Q: What does HSE06 give for BaPbHfZrO₆ (space group No. 8) (remark: doubtful: it includes the strain energy of another functional's geometry)?
A: The mixing enthalpy with respect to Imm2 BaPbHf₂O₆ and Imm2 BaPbZr₂O₆ is -0.241 meV/atom.